Sn2SbTe2 in I4/mmm by r²SCAN → formation energy -0.17 eV/atom
RaPd2Bi2 in P4/nmm by r²SCAN → magnetic moment 0.00 μB/atom
lanthanum tantalate in Pbcm by HSE06 → computed band gap 4.14 eV
β-lead tellurite by HSE06 → computed least direct gap 4.14 eV
Sr2CaPd2 in R-3 by r²SCAN → magnetic moment 0.00 μB/atom
Cs3Ga2InS6 in C2/c by r2SCAN+rVV10 → magnetic moment 0.00 μB/atom
AlF3 in P6/mmm by r2SCAN+rVV10 (remark: without LO-TO splitting) → highest zone-center phonon 672 cm-1
LiSr2PdH5 in Pmmm by r2SCAN+rVV10 → density 4.39 g/cm³, energy above competing phases 41 meV/atom, cohesive energy 2.99 eV/atom, states at Fermi level 0.21 per eV per atom
BrClGe in Pnma by r2SCAN+rVV10 → volume 27.1 Å³/atom
niobium diphosphide in C2/m by PBEsol, Reuss's bound at 300 K → Reuss bulk modulus at 300 K by PBEsol 160.5 GPa
Ba2IN in P-3m1 by r2SCAN+rVV10 → volume 30.6 Å³/atom
Si3H2S in C2/m by a calculation of effective masses (r2SCAN on HSE06+D3's structure, without spin-orbit coupling) → hole mass in the lightest direction 0.15 mₑ, hole mass in the heaviest direction 2.43 mₑ, holes' distance to the next band at their edge 1.28 eV, electrons' least distance to the next band, among the states near their edge 0.09 eV, holes' least distance to the next band, among the states near their edge 1.15 eV
H2NiTa2 in I-4 by r²SCAN → volume 10.3 Å³/atom
FNaO6W2 in Cc by r²SCAN → density 6.18 g/cm³, energy above competing phases 131 meV/atom, cohesive energy 5.81 eV/atom
cubic CsSnBr3 in Pm-3m by HSE06 → computed least direct gap 0.70 eV
ScZr2Co3 in P-3m1 by r²SCAN → largest atomic moment 1.40 μB, magnetisation 0.26 T, size of the spin polarisation at Fermi level 57 %, lead of parallel spins over the best other order 85 meV per magnetic atom
BeMgPt2 in P4/mmm by r²SCAN → formation energy -0.85 eV/atom
Au2H6KNa in P4/nmm by HSE06 → computed least direct gap 1.61 eV
BaNa2Nb2O7 in I4/mmm by r²SCAN → electronic permittivity 4.33, lowest optical vibration at Γ -81 cm⁻¹, highest vibration at Γ, with the longitudinal shift 878 cm⁻¹
La3InI3 in Pm-3m by r2SCAN+rVV10 → formation energy -1.27 eV/atom
Cs4Cu2PdS6 in P-1 by r²SCAN → density 4.15 g/cm³, energy above competing phases 59 meV/atom, cohesive energy 3.33 eV/atom
Al2S4Sn in I4 by r2SCAN+rVV10 → magnetic moment 0.00 μB/atom
Ga2LiRu in P4/mmm by r²SCAN → formation energy -0.41 eV/atom
Bi2TeSeS in R3m by HSE06 → computed band gap 1.13 eV
As2HgO8Zr in C2/m by r²SCAN → magnetic moment 0.00 μB/atom
Li17Ni6Sr6 in Fm-3m by r²SCAN → magnetic moment 0.00 μB/atom
ThGeSe in I4/mmm by r2SCAN+rVV10 → magnetic moment 0.00 μB/atom
ZrTaTe6 in P-1 by r2SCAN+rVV10 → magnetic moment 0.00 μB/atom
SbAsO3 in Pc by HSE06+D3, of the electrons alone, at long wavelengths → birefringence 0.200, refractive index 2.025
scandium chromate in Ia-3d by r²SCAN → magnetic moment 0.00 μB/atom
F7ScZr in Amm2 by r²SCAN → density 3.17 g/cm³, cohesive energy 5.85 eV/atom
CaGeNi in P4/nmm by r²SCAN → mean absorption of a small sphere in water from 700 to 1350 nm 9.9 μm² per μm³, mean absorption of a small sphere in water from 400 to 700 nm 23.4 μm² per μm³